Calculated properties

Q: What does PBEsol on HSE06 geometries give for tantalum on the hafnium site adjacent to zirconium on the hafnium site in ferroelectric orthorhombic hafnium oxide (charge 0, spin 1/2, about C1 symmetry, nucleus: O with 1 Ta at 2.02 Å, 1 Zr at 2.14 Å and 1 Hf at 2.15 Å, 2.02 Å from the atom with the most spin) (remark: the electron may be partly the host's own)?
A: The isotropic ¹⁷O hyperfine coupling a is 4.82 MHz, the axial ¹⁷O hyperfine coupling b (A∥ = a + 2b) is -1.49 MHz, the quadrupole coupling eQVzz/h of ¹⁷O is 2.03 MHz and the net spin on the atom (in its Voronoi cell) is 0.034 electrons.

Task: estimate the r²SCAN on HSE06 geometries result for Ir on Al's site in α-Al2O3 (space group R-3c) (charge -1, spin 1/2, about C1 symmetry, nucleus: O with 3 Al at 1.77 to 1.89 Å and 1 Ir at 2.20 Å, 2.2 Å from the atom with the most spin) (remark: in a test radical the isotropic part was over 25% off the all-electron value).
Answer: isotropic ¹⁷O hyperfine coupling a -110 MHz and axial ¹⁷O hyperfine coupling b (A∥ = a + 2b) -17.1 MHz